Computed values

1. cubic BiCu3 (No. 225): HSE06+D3(BJ) computed band-gap energy 0.0 eV
2. trigonal SiSSe (No. 156), strained +0.75% in shear between [1-100] and [0001]: r2SCAN0 computed band-gap energy 2.2 eV
3. monoclinic ordered Ga0.5Al0.5N (No. 8), +2.4% (001) biaxial strain, out-of-plane dimension fixed: HSE06@PBE computed band-gap energy 3.6 eV
4. tetragonal ordered RbCl0.8I0.2 (No. 123): DFT (PBE) computed band-gap energy 3.9 eV
5. monoclinic SnCuAg2 (No. 11): DFT-LDA computed band-gap energy 0.0 eV
6. trigonal ordered WS0.5Se1.5 (No. 156), uniaxially strained by -1% along [1-100]: GW (G0W0@PBE) computed band-gap energy 1.3 eV
7. NaTlIn2C2 (P-6m2): DFT-LDA computed band-gap energy 0.0 eV
8. orthorhombic Ti2HfPb3O9 (No. 65): optB88-vdW computed band-gap energy 2.2 eV